Computed values

bcc W(1 1 0) surface, 9.0 Å film; PW91 (remark: doubtful: it includes the strain energy of another functional's geometry); surface energy: 3.16 J/m2; vs measured: W (Im-3m): mean surface energy = 2.9 J/m²